Calculated properties

- cubic perovskite barium stannate, under uniaxial strain of -1% in the [001] direction: r2SCAN energy relative to the unstrained cell 1.262 meV/atom, uniaxial stress, positive in tension -2.630 GPa
- Cu2InGaO4 in P-3m1, under biaxial strain of +2.4% in the (0001) plane: PBE+D4 energy relative to the unstrained cell 8.572 meV/atom, mean in-plane stress, positive in tension 4.671 GPa
- monoclinic tungsten trioxide in P21/c, under uniaxial strain of +2% in the [100] direction: PET-OMAD-S (machine-learned potential) energy relative to the unstrained cell 2.143 meV/atom, uniaxial stress, positive in tension 1.730 GPa
- Cs2Ag4Cl4IBr in Pm, -0.8% uniaxial strain along [001]: PBEsol energy relative to the unstrained cell 0.031 meV/atom, uniaxial stress, positive in tension -0.035 GPa
- In3GaSe2S2 in P3m1, -2% biaxial strain in the (0001) plane: PET-OMat-S+D3(BJ) (machine-learned potential) energy relative to the unstrained cell 6.070 meV/atom, mean in-plane stress, positive in tension -1.876 GPa
- Cu6AlSn in Pmm2, under uniaxial strain of +1.5% in the [001] direction: SevenNet-0 (machine-learned potential) energy relative to the unstrained cell 0.530 meV/atom, uniaxial stress, positive in tension 0.855 GPa
- SnSi6C7 in R3m, -1.5% uniaxial strain along [0001]: PET-MAD-S 1.6+D3(BJ) (machine-learned potential) energy relative to the unstrained cell 3.753 meV/atom, uniaxial stress, positive in tension -7.322 GPa
- MnFe4Ni11 in Cm, +2.4% biaxial strain in the (010) plane, other dimensions held: MACE-MPA-0 (machine-learned potential) energy relative to the unstrained cell 15.64 meV/atom, mean in-plane stress, positive in tension 8.735 GPa